DFT results

Task: estimate the HSE06 on r2SCAN geometries result for a Ga atom (bonded to 5 O; 3.84 Å from the defect) at an O vacancy holding one H (charge +1; as H on metal; the missing O was bonded to 1 In and 3 Ga; nearest metals Ga at 1.9 Å, Ga at 1.9 Å, Ga at 2.2 Å, In at 2.3 Å and Ga at 3.4 Å) in amorphous In-Ga oxide (In:Ga = 1:2) (remark: such values missed their lab check; a learned potential made the glass; the sign means little, as η is near 1).
Answer: ⁷¹Ga C_Q 17.4 MHz

Task: estimate the LAK on r2SCAN geometries result for a Ga atom (with a share of the trapped electrons; neighbours O at 1.85, 1.98 and 1.98 Å; nearest metal Ga at 2.53 Å; 1.54 Å from the defect) at an O vacancy with one H 2.0 Å away (charge -1; as H on metal; the missing O was bonded to 3 Ga; the metals nearest to the vacant site are Ga at 1.2 Å, Ga at 1.5 Å, Ga at 2.9 Å, Ga at 3.3 Å and Ga at 3.5 Å) in amorphous Ga-Zn-O with Ga:Zn = 5:1 (remark: such values missed their lab check; a learned potential made the glass; metals trap two of the electrons; includes a lasting rearrangement of the glass).
Answer: ⁷¹Ga C_Q 28.2 MHz and ηQ 0.68

Task: estimate the HSE06 on r2SCAN geometries result for a Ga atom (bonded to 4 O; 2.64 Å from the defect) at an O vacancy holding two H (charge +2; as one H on metal and a hydroxyl; the missing O was bonded to 2 Ga and 1 Zn; nearest metals Ga at 1.9 Å, Ga at 2.2 Å, Zn at 2.6 Å, Ga at 3.0 Å and Ga at 3.6 Å) in amorphous phase of In-Ga-Zn-O with 1:4:1 cation stoichiometry (remark: such values missed their lab check; a learned potential made the glass).
Answer: ⁷¹Ga C_Q 12.0 MHz

Task: estimate the LAK on r2SCAN geometries result for a Ga atom (bonded to 5 O; to 4 O without the defect; 2.48 Å from the defect) at interstitial H (charge -1; as a hydroxyl; nearest metals Ga at 2.5 Å, Ga at 2.6 Å, Ga at 2.8 Å, Ga at 3.0 Å and Ga at 3.2 Å) in amorphous In-Ga-O with In:Ga = 1:5 (remark: such values missed their lab check; a learned potential made the glass; metals trap two of the electrons, and in HSE06 such forms are almost never as stable as charge +1; includes a lasting rearrangement of the glass; the sign means little, as η is near 1).
Answer: ⁷¹Ga C_Q -10.9 MHz

Q: What does LAK on r2SCAN geometries give for a Ga atom (bonded to 4 O; 3.89 Å from the defect) at an O vacancy (charge +2; the missing O was bonded to 2 Ga and 1 Zn; nearest metals Ga at 2.0 Å, Ga at 2.4 Å, Zn at 2.9 Å, Ga at 3.0 Å and Zn at 3.7 Å) in amorphous Ga-Zn-O with Ga:Zn = 2:1 (remark: such values missed their lab check; a learned potential made the glass; includes a lasting rearrangement of the glass)?
A: The ⁷¹Ga C_Q is -17.4 MHz.

Task: estimate the r2SCAN result for a Ga atom (bonded to 4 O; 3.01 Å from the defect) at an O vacancy holding one H (charge +1; as H on metal; the missing O was bonded to 3 Ga; nearest metals Ga at 1.7 Å, Ga at 1.9 Å, Ga at 2.3 Å, Ga at 3.0 Å and Ga at 3.7 Å) in Ga2O3 with an amorphous structure (remark: such values missed their lab check; a learned potential made the glass).
Answer: ⁷¹Ga C_Q 14.5 MHz and ηQ 0.64

Task: estimate the r2SCAN result for a Ga atom (bonded to 5 O; 1.98 Å from the defect) at an O vacancy (charge +2; the missing O was bonded to 2 In and 1 Ga; nearest metals Ga at 2.0 Å, In at 2.2 Å, In at 2.6 Å, In at 3.0 Å and Ga at 3.4 Å) in amorphous In-Ga-O with In:Ga = 2:1 (remark: such values missed their lab check; a learned potential made the glass).
Answer: ⁷¹Ga C_Q -21.5 MHz and ηQ 0.50